At the AM05 level, GaAg2ZnBa (I4mm, tetragonal) shows a density of states within about 0.4 eV of the Fermi level of 0.537 states/eV per atom and an energy of mixing from BaZn3Ga and BaAg3Ga in the I4mm structure of -9.695 meV/atom.
According to r2SCAN meta-GGA, AuRb3Br2 (I4/mmm, tetragonal) (remark: without LO-TO splitting) has a highest zone-center phonon of 89 cm⁻¹.
At the r2SCAN meta-GGA level, Sr2Ge3Al5 (P-4m2, tetragonal) shows a phonon-limited resistivity at 300 K of 36.7 μΩ cm.
At the HSE06 hybrid DFT level, InAu2Y3 (P4/mmm, tetragonal) shows a volume of 24.4 Å³ per atom.
At the PET-MAD-S 1.6 (machine-learned potential) level, In6P5N (C222, orthorhombic) shows a volume of 23.7 Å³ per atom.
At the MACE-MPA-0 (machine-learned potential) level, LaC8 (P6/mmm, hexagonal) (remark: without LO-TO splitting) shows a highest zone-center phonon of 1174 cm⁻¹.
According to r2SCAN meta-GGA, NaC2O2 (C2/m, monoclinic) has an electron effective mass of 2.64 electron masses.
At the DFT (PBEsol) level, AlNi4Ta2Ge5 (I4/mmm, tetragonal) shows a volume of 13.6 Å³ per atom.
At the DFT (PBEsol) level, tetragonal double perovskite strontium zinc tungstate shows a computed smallest direct gap of 3.233 eV.
According to PBEsol+DMFT, Au2Mn (Immm, orthorhombic) has a largest lasting moment of a d shell in the paramagnet of 3.901 μB and a largest instantaneous moment of a d shell of 3.988 μB.
At the MACE-MPA-0 (machine-learned potential) level, ordered SrCdSi0.5Ge0.5 (P4mm, tetragonal) (at the lattice parameters of Sr2Mg2SiGe) shows a lowest optical phonon at the zone centre (negative if imaginary) of 79.74 cm⁻¹.
At the GFN1-xTB (tight binding) level, In3BP4 (Pmm2) shows a volume of 22.4 Å³ per atom.
At the DFT (PBEsol) level, ordered Mg0.5Hg0.25Zn0.25Te0.25Se0.75 (Pmm2, orthorhombic) shows a longitudinal speed of sound in a polycrystal of 3.696 km/s, a transverse speed of sound in a polycrystal of 1.769 km/s and an elastic Debye temperature of 196.5 K.
At the r2SCAN meta-GGA level, BiZnCa (I4/mmm, tetragonal) shows a lowest optical phonon at the zone centre (negative if imaginary) of -60.80 cm⁻¹.
At the HSE06 hybrid DFT level, Ba3SrBi2O (Immm) shows a highest zone-centre vibration of the computed cell of 240.6 cm⁻¹.
According to DFT (PBEsol), TaGe (P-6m2, hexagonal) has a computed band gap of 0.00 eV.
At the r2SCAN meta-GGA level, B2 PdMn (Pm-3m, cubic) (biaxial ε∥ = +2.4%, (001) plane) (remark: not the ground state) shows a density of states within about 0.2 eV of the Fermi level of 0.372 states/eV per atom, a spin polarisation near the Fermi level of -32.70 %, a largest spin moment on one atom of 4.241 μB and a mean in-plane stress, positive in tension of 1.195 GPa. In the lab, unstrained PdMn (CuAuI type, P4/mmm) shows an ordered moment of 4.4 μB (for Mn, 298 K, neutron diffraction).
At the HSE06 hybrid DFT level, Au2Hf (I4/mmm, tetragonal) (remark: without LO-TO splitting) shows a highest zone-center phonon of 149 cm⁻¹.
According to SOGGA, ordered Hg0.25Zn0.75S0.5Se0.5 (Pm, monoclinic) (under uniaxial strain of +1% in the [100] direction) has a volume of 22.1 Å³ per atom.
According to GW (G0W0 from PBE), ordered LiMg0.5Zn0.5H3 (R3, rhombohedral) (at 12 GPa) has a computed band gap of 4.65 eV.
According to rVV10, ordered SnMoS0.5Se3.5 (P3m1, trigonal) has a formation energy of -0.25 eV per atom.
According to PET-MAD-S 1.6 (machine-learned potential), TlLa2RbSe4 (P-6m2, hexagonal) has an elastic constant C44 of 17.17 GPa, a Poisson's ratio (Hill average) of 0.271, a longitudinal speed of sound in a polycrystal of 3.177 km/s, a transverse speed of sound in a polycrystal of 1.782 km/s and an elastic Debye temperature of 183.5 K.
At the PET-OMAD-S (machine-learned potential) level, InSc2YN (P4/mmm, tetragonal) (+1.5% strain along [110], no Poisson relaxation) (remark: without LO-TO splitting) shows a highest zone-center phonon of 475 cm⁻¹.
According to r2SCAN meta-GGA, V5Pt (Cmmm) (remark: without LO-TO splitting) has a highest zone-center phonon of 299 cm⁻¹.
At the DFT-LDA level, Al5Ti (C2/m, monoclinic) shows a density of states within about 0.2 eV of the Fermi level of 0.693 states/eV per atom.
At the r2SCAN meta-GGA level, PdBaSiGe2 (I4mm, tetragonal) (biaxial ε∥ = +1%, (100) plane) shows a lattice constant c of 10.30 Å, a density of 6.502 g/cm³, a mean distance to the nearest neighbour of 2.720 Å, a shortest distance from Ge to its first shell of neighbours of 2.550 Å, a longest distance from Ge to its first shell of neighbours of 2.696 Å and a strain normal to the (100) plane of -0.933 %.
At the r2SCAN meta-GGA level, RbTaF3 (Pm-3m) (-2.25% biaxial strain in the (001) plane) shows a volume of 15.7 Å³ per atom.
At the DFT (PBEsol) level, RuSn4P4 (P1, triclinic) shows a bulk modulus of 91 GPa.
At the r2SCAN meta-GGA level, GaAlSc (I4/mmm, tetragonal) shows a volume of 18.2 Å³ per atom.
At the rMS-RPBEl level, Mg6GaSn (P4/mmm) shows a computed band gap of 0.00 eV.
According to PET-OMat-S (machine-learned potential), Ni3PdCo2As3 (Amm2, orthorhombic) has a transverse speed of sound in a polycrystal of 2.235 km/s and an elastic Debye temperature of 320.8 K.
According to DFT (PBEsol), ZnMg5O6 (R32, rhombohedral) (biaxial ε∥ = -1%, (0001) plane) (remark: without LO-TO splitting) has a highest zone-center phonon of 557 cm⁻¹.